{"formula": "CdInGaSe2Te2", "sg": "C2", "case": "P = 3 GPa", "xc": "DFT (PBEsol)", "remark": "doubtful", "static dielectric constant ε_0": 12.7}
{"formula": "Rb2MgO2", "sg": "Ibam", "xc": "DFT (PBEsol)", "enthalpy of formation [eV atom⁻¹]": -1.68}
{"formula": "V4NiPd", "sg": "P2/m", "xc": "HSE06 hybrid DFT", "average DOS within approximately ±0.4 eV of the Fermi level [states/eV per atom]": 0.722, "frequency of the highest optical mode at Γ in the computed cell [cm-1]": 326.5, "V2Pd–V2Ni mixing energy (Fmmm endmembers as reference) [meV per atom]": 1.437}
{"formula": "In2SnS", "sg": "I-42d", "case": "uniaxial strain ε = +2.25% along [110]", "xc": "r2SCAN meta-GGA", "frequency of the lowest Γ-point optical mode (negative values denote imaginary frequencies) [cm-1]": 43.06}
{"formula": "Mg2AgZn2Hg", "sg": "C2/m", "case": "+0.75% equibiaxial strain in (001)", "xc": "DFT (PBEsol)", "average DOS within approximately ±0.2 eV of the Fermi level [states/eV per atom]": 0.270, "average in-plane stress (σ_xx + σ_yy)/2 (tensile > 0) [GPa]": 1.149}
{"formula": "PtSeO4", "sg": "I-4", "xc": "PET-MAD-S 1.6 (machine-learned potential)", "remark": "without LO-TO splitting", "ω_max(Γ) [cm-1]": 753}
{"formula": "Y2InBiO7", "sg": "Ama2", "xc": "r2SCAN meta-GGA", "remark": "doubtful", "hole effective mass (harmonic mean over directions) [m₀]": 2.036}
{"formula": "K2NbSbO6", "sg": "Fm-3m", "xc": "DFT (PBEsol)", "effective mass of electrons [m₀]": 0.35}
{"formula": "NaMgZnBO3Br2", "sg": "R3", "xc": "HSE06 hybrid DFT", "crystal density [g cm⁻³]": 2.850, "average nearest-neighbor distance [Å]": 1.939, "lattice parameter a [Å]": 4.922, "lattice constant c [Å]": 27.60, "average distance from the Na site to its 6 nearest neighbors [Å]": 3.159}
{"formula": "GeSiC2", "sg": "R3m", "case": "uniaxial strain ε = -1% along [0001]", "xc": "DFT (PBEsol)", "frequency of the lowest Γ-point optical mode (negative values denote imaginary frequencies) [cm-1]": 159.5, "Tr(κ_L)/3 at 300 K [W/(m K)]": 193.1, "lattice thermal conductivity perpendicular to the c axis at 300 K [W/(m K)]": 223.3, "c-axis lattice thermal conductivity at 300 K [W/(m K)]": 132.6, "lattice thermal conductivity (κ_xx + κ_yy + κ_zz)/3 at 300 K with one isotope per element [W/(m K)]": 251.0}
{"formula": "Sc2InAlN4", "sg": "R-3m", "xc": "HSE06+BSE", "refractive index at 589 nm including excitonic effects": 2.845}
{"formula": "PtPd2", "sg": "Cmcm", "case": "ε = -4.5% along [001], all other strain components zero", "xc": "EAM (force field)", "frequency of the lowest Γ-point optical mode (negative values denote imaginary frequencies) [cm-1]": 105.7}
{"formula": "ScGaAlN3", "sg": "I4mm", "case": "uniaxial strain ε = +1.6% along [001]", "xc": "vdW-DF-C09", "elastic strain energy [meV per atom]": 2.107, "uniaxial normal stress (compression negative) [GPa]": 4.207}
{"formula": "Ni6GeSi2", "sg": "P-6", "case": "on the lattice of Pd6GeSi2", "xc": "BEEF-vdW", "average DOS within approximately ±0.2 eV of the Fermi level [states/eV per atom]": 0.445}
{"formula": "Ir2Cu2Pt", "sg": "C2/m", "xc": "r2SCAN meta-GGA", "average DOS within approximately ±0.2 eV of the Fermi level [states/eV per atom]": 0.694}
{"formula": "GaAl4As3Sb2", "sg": "R3m", "xc": "rVV10", "calculated minimum vertical band gap [eV]": 0.378}
{"formula": "LiCuIn2TeSe3", "sg": "Cm", "xc": "HSE06 hybrid DFT", "crystal density [g cm⁻³]": 5.129, "average nearest-neighbor distance [Å]": 2.524, "lattice parameter a [Å]": 8.387, "lattice parameter b [Å]": 8.526, "lattice constant c [Å]": 7.301, "lattice parameter β (conventional cell) [deg]": 124.5}
{"formula": "Sc4Ir2Au", "sg": "R-3m", "xc": "DFT (PBEsol)", "elastic constant C33 [GPa]": 187.9, "elastic constant C44 [GPa]": 57.99, "ν_VRH": 0.333, "isotropic aggregate V_P [km/s]": 4.489, "transverse wave speed c_T in a polycrystalline solid [km/s]": 2.246, "Debye temperature from elastic constants [K]": 282.1}
{"formula": "YAgTe2", "sg": "P-421m", "xc": "r2SCAN meta-GGA", "remark": "without LO-TO splitting", "ω_max(Γ) [cm-1]": 157}
{"formula": "AuPdSb", "sg": "F-43m", "xc": "HSE06 hybrid DFT", "enthalpy of formation [eV atom⁻¹]": -0.11}
{"formula": "ScAgCuAl", "sg": "F-43m", "xc": "DFT (PBEsol)", "average DOS within approximately ±0.2 eV of the Fermi level [states/eV per atom]": 0.404, "average Fermi velocity [10⁵ m/s]": 5.726, "G_Hill [GPa]": 37.85, "VRH Young's modulus [GPa]": 102.1, "elastic constant C11 [GPa]": 139.0, "elastic constant C12 [GPa]": 99.37}
{"formula": "cubic BZO", "case": "uniaxial strain ε = +1% along [001]", "xc": "G0W0+BSE", "refractive index at 589 nm including excitonic effects": 2.240}
{"formula": "ZnSiPSb", "sg": "I212121", "xc": "r2SCAN meta-GGA", "cell volume per atom [Å3/atom]": 22.9}
{"formula": "In5NSb4", "sg": "I-4", "xc": "SevenNet-0 (machine-learned potential)", "enthalpy of formation [eV atom⁻¹]": 0.03}